First-principles data

Co3TeO6 (C2/c) was studied in r²SCAN+U shifted to the HSE06 gap, where its refractive index n at 12° from [100] (λ = 589 nm) equals 2.05, its refractive index at 589 nm at 17° to the c axis equals 2.08 and its RI at 589 nm (along b) equals 2.10.
ZrP2Se6 (P42/m, tetragonal) was studied in r²SCAN+rVV10 shifted to the HSE06 gap, where its refractive index perpendicular to the c axis at 589 nm equals 3.14 and its RI at 589 nm (along c) equals 3.62.
C28H26N2Te2 (P-1, triclinic) was studied in r²SCAN+rVV10 shifted to the HSE06 gap, where its n(589 nm) at 55° from the b axis equals 1.80, its n(589 nm) at 35° from the b axis equals 2.31 and its refractive index at 589 nm at 34° to the c axis equals 2.68.
Within r²SCAN+rVV10 shifted to the HSE06 gap, TlSrPuBr6 (P-31c, trigonal) is found to have a refractive index perpendicular to the c axis at 589 nm of 1.79 and a RI at 589 nm (along c) of 1.77.
CsNpCl6 (R-3m, rhombohedral) was studied in r²SCAN+rVV10 shifted to the HSE06 gap, where its refractive index perpendicular to the c axis at 589 nm equals 1.86 and its RI at 589 nm (along c) equals 1.85.
Tl2SrPaBr8 (P2/m, monoclinic) was studied in r²SCAN+rVV10 shifted to the HSE06 gap, where its refractive index at 589 nm at 24° to the c axis equals 1.79, its RI at 589 nm (along b) equals 1.84 and its refractive index n at 29° from [100] (λ = 589 nm) equals 1.87.
Within r²SCAN+rVV10 shifted to the HSE06 gap, C6H14Ge3N2O6 (P21212, orthorhombic) is found to have an index of refraction along a at a wavelength of 589 nm of 1.64, a RI at 589 nm (along b) of 1.65 and a RI at 589 nm (along c) of 1.66.
Na2PbNiO4 (P2/m) was studied in r²SCAN+U shifted to the HSE06 gap, where its principal refractive index at 589 nm (axis nearly normal to the ab plane) equals 1.98, its RI at 589 nm (along b) equals 2.09 and its refractive index n at 8° from [100] (λ = 589 nm) equals 2.19.
Within r²SCAN+rVV10 shifted to the HSE06 gap, Ba8As5H (I-4, tetragonal) is found to have a refractive index perpendicular to the c axis at 589 nm of 3.61 and a RI at 589 nm (along c) of 4.26.
Within r²SCAN shifted to the HSE06 gap + SOC, β-CdUO4 is found to have an index of refraction along a at a wavelength of 589 nm of 2.21, a RI at 589 nm (along b) of 1.99 and a RI at 589 nm (along c) of 2.29.
Within r²SCAN shifted to the HSE06 gap, K2B4O5(OH)4·H2O (P-1) is found to have a refractive index n at 52° from [100] (λ = 589 nm) of 1.49, a refractive index at 589 nm at 28° to the c axis of 1.51 and a refractive index n at 44° from [100] (λ = 589 nm) of 1.54.
SrSmInBr6 (P-31c, trigonal) was studied in r²SCAN+rVV10 shifted to the HSE06 gap, where its refractive index perpendicular to the c axis at 589 nm equals 1.97 and its RI at 589 nm (along c) equals 1.95.
Zn2InO2(PO4) (C2/c, monoclinic) was studied in r²SCAN shifted to the HSE06 gap, where its refractive index at 589 nm at 3° to the c axis equals 1.81, its RI at 589 nm (along b) equals 1.82 and its index of refraction at 589 nm approximately perpendicular to the bc-plane equals 1.85.
Within r²SCAN+rVV10 shifted to the HSE06 gap, Rb2PaBr2Cl4 (I4/mmm, tetragonal) is found to have a refractive index perpendicular to the c axis at 589 nm of 1.71 and a RI at 589 nm (along c) of 1.73.
CsRbLi4As2 (Pmm2) was studied in r²SCAN+rVV10 shifted to the HSE06 gap, where its index of refraction along a at a wavelength of 589 nm equals 2.60, its RI at 589 nm (along b) equals 2.85 and its RI at 589 nm (along c) equals 3.00.
Within r²SCAN+rVV10 shifted to the HSE06 gap, RbAgTcCl6 (P-31c, trigonal) is found to have a refractive index perpendicular to the c axis at 589 nm of 2.02 and a RI at 589 nm (along c) of 1.87.
Within r²SCAN shifted to the HSE06 gap, Rb2O2H2SeCl4 (Cmc21, orthorhombic) is found to have an index of refraction along a at a wavelength of 589 nm of 2.04, a RI at 589 nm (along b) of 2.05 and a RI at 589 nm (along c) of 1.71.
Within r²SCAN shifted to the HSE06 gap, Ca2SnGeN4 (Pmn21, orthorhombic) is found to have an index of refraction along a at a wavelength of 589 nm of 2.54, a RI at 589 nm (along b) of 2.34 and a RI at 589 nm (along c) of 2.37.
K4Dy3PuS8 (R-3m, rhombohedral) was studied in r²SCAN+rVV10 shifted to the HSE06 gap, where its refractive index perpendicular to the c axis at 589 nm equals 2.27 and its RI at 589 nm (along c) equals 2.09.
Within r²SCAN shifted to the HSE06 gap, Ge2SiO6 (Ibam) is found to have an index of refraction along a at a wavelength of 589 nm of 1.57, a RI at 589 nm (along b) of 1.58 and a RI at 589 nm (along c) of 1.57.
Ba2Cu3ZnF14 (C2/c, monoclinic) was studied in r²SCAN shifted to the HSE06 gap, where its n(589 nm, E nearly ⊥ ac) equals 2.85, its refractive index at 589 nm at 39° to the c axis equals 2.96 and its refractive index n at 40° from [100] (λ = 589 nm) equals 1.71.
Na3MnTi2Se6 (P-1, triclinic) was studied in r²SCAN shifted to the HSE06 gap, where its refractive index n at 29° from [100] (λ = 589 nm) equals 2.26, its refractive index at 589 nm at 16° to the c axis equals 2.64 and its n(589 nm) at 59° from the b axis equals 3.41.
Cs2AuBr (P4/mmm, tetragonal) was studied in r²SCAN+rVV10 shifted to the HSE06 gap, where its refractive index perpendicular to the c axis at 589 nm equals 2.27 and its RI at 589 nm (along c) equals 2.17.
Within r²SCAN+U shifted to the HSE06 gap, Ca2TiMoO6 (P-1, triclinic) is found to have a refractive index at 589 nm at 3° to the c axis of 0.85, a refractive index n at 20° from [100] (λ = 589 nm) of 2.60 and a n(589 nm) at 21° from the b axis of 2.65.